First-principles data

Calculations on a (010) slab of ordered Ge0.75Si0.25 (Pmc21) (20.6 Å film with H-terminated surfaces) with LDA yield a calculated electronic band gap of 0.33 eV.